Computed values

| Compound | Symmetry | Method | Formation energy [eV atom⁻¹] |
|---|---|---|---|
| CsLu3O5 | P-6m2, #187 | r2SCAN+rVV10 | -3.4 |
| RbLa2FeTe5 | I4/mcm | DFT-PBE | -1.0 |
| AgF6Pd | P-1, #2 | DFT (r2SCAN) | -1.4 |
| cobalt metagermanate | Cmmm, #65 | r2SCAN+U | -1.6 |